{"formula": "gas-phase reaction GeMe3(NiPr2) → GeHMe3 + iPrN=CMe2", "xc": "transition-state theory on r2SCAN-D4//PBE0-D3(BJ)", "remark": "not checked against measurements", "log10[k∞(200 °C)/s⁻¹]": -17.1, "log10[k∞(300 °C)/s⁻¹]": -11.8, "log10[k∞(400 °C)/s⁻¹]": -8.1}
{"formula": "gas-phase reaction Sn(OMe)2 → SnH(OMe) + HCHO", "xc": "transition-state theory on r2SCAN-D4//PBE0-D3(BJ)", "remark": "not checked against measurements; the saddle lies below the separated products", "log10[k∞(200 °C)/s⁻¹]": -3.2, "log10[k∞(300 °C)/s⁻¹]": -0.2, "log10[k∞(400 °C)/s⁻¹]": 1.8}